Simulation summary

According to r2SCAN+rVV10, the reaction Ru(EtCp)2 → C14H17Ru* + H* (by C-H scission; Ru(EtCp)2 = bis(ethylcyclopentadienyl)ruthenium) at a full inhibitor layer of trimethylamine (bound by NMe3 → C3H8N* + ½ H2; 3.2 per nm²), less one molecule per cell, on bare (0001) face of ruthenium (slab cell with a surface area of 1.57 nm²) has a TS bond length of the reacting C–H pair of 1.48 angstrom, a TS bond length of the reacting H–Ru pair of 1.70 angstrom and a TS bond length of the reacting C–Ru pair of 2.14 angstrom.